ZnO2 [Pa-3], temperature: 300 by Boltzmann equation in r2SCAN => mean lattice thermal conductivity in r2SCAN at 300 K 12.8 W/(m K), lattice thermal conductivity in its worst direction at 300 K by the Boltzmann equation in r2SCAN 12.83 W/(m K), ratio of the best direction's lattice thermal conductivity to the worst's at 300 K by the Boltzmann equation in r2SCAN 1.00, mean width of the phonons, as a share of their frequency, at 300 K by the Boltzmann equation in r2SCAN 2.34 %, share of the lattice thermal conductivity that is tunnelling between modes at 300 K by the Boltzmann equation in r2SCAN 3.50 %
CsTe2O6 [R-3m], temperature: 300 by Boltzmann equation in r2SCAN => mean lattice thermal conductivity in r2SCAN at 300 K 2.56 W/(m K), lattice thermal conductivity in its worst direction at 300 K by the Boltzmann equation in r2SCAN 2.52 W/(m K), ratio of the best direction's lattice thermal conductivity to the worst's at 300 K by the Boltzmann equation in r2SCAN 1.03, mean width of the phonons, as a share of their frequency, in r2SCAN at 300 K 2.6 %, share of the lattice thermal conductivity that is tunnelling between modes at 300 K by the Boltzmann equation in r2SCAN 15.05 %
BiInO3 [R3c], temperature: 300 by Boltzmann equation in r2SCAN => mean lattice thermal conductivity in r2SCAN at 300 K 3.97 W/(m K), lattice thermal conductivity in its worst direction at 300 K by the Boltzmann equation in r2SCAN 3.91 W/(m K), ratio of the best direction's lattice thermal conductivity to the worst's at 300 K by the Boltzmann equation in r2SCAN 1.04, mean width of the phonons, as a share of their frequency, at 300 K by the Boltzmann equation in r2SCAN 4.44 %, share of the lattice thermal conductivity that is tunnelling between modes at 300 K by the Boltzmann equation in r2SCAN 11.41 %
Co4Sn6Te3S3 [R-3], temperature: 300 by Boltzmann equation in r2SCAN => mean lattice thermal conductivity in r2SCAN at 300 K 1.3 W/(m K), lattice thermal conductivity in its worst direction at 300 K by the Boltzmann equation in r2SCAN 1.29 W/(m K), ratio of the best direction's lattice thermal conductivity to the worst's at 300 K by the Boltzmann equation in r2SCAN 1.01, mean width of the phonons, as a share of their frequency, in r2SCAN at 300 K 1.5 %, share of the lattice thermal conductivity that is tunnelling between modes at 300 K by the Boltzmann equation in r2SCAN 15.21 %